With DD-PBE0 on HSE06 geometries, we obtain for a substitutional Be impurity at the B site complexed with a substitutional C impurity at the N site (Be_B–C_N) in hexagonal BN (at the measured lattice, charge 0, spin 1, about C2v symmetry, nucleus: B with 3 N at 1.42 to 1.47 Å, 4.02 Å from the atom with the most spin, mean of 2 alike) (remark: the ground state is unsure) an isotropic ¹¹B hyperfine coupling a of 3.62 MHz, an axial ¹¹B hyperfine coupling b (A∥ = a + 2b) of 0.92 MHz, a quadrupole coupling eQVzz/h of ¹¹B of 3.69 MHz and a net spin on the atom (in its Voronoi cell) of 0.008 electrons.